DFT results

| Compound | System | Functional | Remark | Log10 of the uptake rate on W(110) over that on Si3N4 (150 °C) | Log10 of the uptake rate on W(110) over that on Si3N4 (350 °C) |
|---|---|---|---|---|---|
| clean W(110) vs. a-Si3N4 bearing 4.3 NH2/nm² and 4.3 NH/nm² | initial uptake of triethylaluminium after the inhibitor (dimethylamino)trimethylsilane (100 Pa; a full layer wherever it stays), partial pressure of the precursor: 10 Pa | transition-state theory on rev-vdW-DF2//r2SCAN+rVV10 (no better than guessing on published processes) | this method missed its lab check on sticking probabilities; first steps on ideal surfaces, not a film's selectivity; one patch of a glass that a learned potential made; the slab has a lower form; this approach missed its lab check on selectivity; uptake on W(110) is rough | -8.8 | -6.7 |